Simulation summary

1. rhombohedral In4SnGeSe8 [R3m]: r²SCAN+rVV10 volume 27.5 Å³/atom
2. tetragonal Ti5FeZn4 [P4/mmm]: r2SCAN volume 15.0 Å³/atom
3. cubic Ra2GdTaO6 [Fm-3m]: r2SCAN volume 15.9 Å³/atom
4. hexagonal Ti6MnIn2 [P-62m]: r2SCAN volume 18.0 Å³/atom
5. monoclinic BiSnSe2I [P21/m]: r²SCAN+rVV10 volume 37.5 Å³/atom
6. monoclinic Ba2PbAsP [P21/m]: r²SCAN+rVV10 volume 36.4 Å³/atom
7. tetragonal ZrPt5Zn4 [P4/mmm]: r2SCAN volume 14.9 Å³/atom
8. monoclinic KYSnSe4 [P21]: r²SCAN+rVV10 volume 29.7 Å³/atom
9. CePdH4 [Cmcm]: r2SCAN volume 10.3 Å³/atom
10. orthorhombic Sr8In2Si [Immm]: r2SCAN volume 38.8 Å³/atom
11. tetragonal BaAg2In6 [P4/mmm]: r2SCAN volume 26.6 Å³/atom
12. trigonal AgBiNiF6 [P-31c]: r²SCAN+U volume 15.1 Å³/atom
13. orthorhombic Ba2MgSb2 [Cmc21]: r²SCAN+rVV10 volume 38.1 Å³/atom
14. InGaThCl6 [P-31c]: r²SCAN+rVV10 volume 33.1 Å³/atom
15. monoclinic BaSeS3 [P21/m]: r²SCAN+rVV10 volume 26.7 Å³/atom
16. CdZn2F6 [C2/m]: r2SCAN volume 13.3 Å³/atom